r2SCAN predicts that the recoil ejection of F from the surface of silicon (100) (clean p(2×2) asymmetric-dimer starting surface, HF uptake 5.1 nm⁻²) (F recoil perpendicular to and away from the surface, outermost site, 1 F–Si surface bond, cell area 1.18 nm², 0 K) has a bond length d_F–Si to the substrate before the impulse of 1.59 Å and a Bader charge on the kicked F atom before the kick of -0.84 e.